According to r2SCAN+rVV10, CoCp2 adsorbed on GaN(0001), with OH on three in four of the top Ga atoms and H2O on the rest (coverage 0.95 per nm², intact) (remark: the gap nearly closes, so it's sensitive to the cell and method; the slab has an unscreened polarization field; the surface is metastable, as it has a lower form) has a nearest nonbonded approach of adsorbate H to surface O of 2.44 Å, a largest Co-C bond length change upon adsorption of -0.034 Å and a largest adsorption-induced change in C-C bond length of -0.012 Å.